DFT results

* Zn2ZrGeO6 [R3]: DFT (PBEsol) computed smallest direct gap 3.134 eV
* BiCuCl₄ [C2/m, monoclinic]: B3PW91 computed smallest direct gap 1.935 eV
* cubic TiSrO₃: HSE06 hybrid DFT computed smallest direct gap 3.550 eV [experiment: smallest direct gap = 3.75 eV (cubic perovskite, Γ-Γ)]
* AlBN₂ [Pmm2, orthorhombic], under 1 GPa pressure: r2SCAN+D3(BJ) computed smallest direct gap 2.962 eV
* SrGa2HfO6 [Imm2], on the lattice of SrAl2HfO6: DFT (PBEsol) computed smallest direct gap 4.066 eV
* WCl₆ [Im3̄m, cubic], under biaxial strain of +1% in the (001) plane: GW (G0W0@PBE) computed smallest direct gap 4.125 eV
* Cs2PbGeI6 [Fm-3m], +2% biaxial strain in the (001) plane: vdW-DF-cx computed smallest direct gap 0.785 eV
* bayerite H₃AlO₃ [P2₁/c, monoclinic], (100) in-plane biaxial strain of -3%, no out-of-plane cell relaxation: PBE0@PBE computed smallest direct gap 8.539 eV